Computed values

Compound & Symmetry & System & Theory & Result \\
\hline
Rh1 Y1 Zn4 & No. 216 & - & r²SCAN & m$_{h}$* (harmonic average over directions) 0.140 m_e; median energy of optical excitations 2.187 eV \\
Ba3 S4 Sn1 & No. 25 & - & GLLB-SC & m$_{h}$* (harmonic average over directions) 0.770 m_e \\
yttrium oxyiodide & No. 166 & +2.4% (0001) biaxial strain & LDA & m$_{h}$* (harmonic average over directions) 0.811 m_e \\
Al3 Ga3 N7 Sc1 & No. 8 & uniaxially strained by -4.5% along [010] & r²SCAN & m$_{h}$* (harmonic average over directions) 0.898 m_e; strain energy per atom 23.12 meV per atom; uniaxial stress (+ tensile, − compressive) -14.67 GPa \\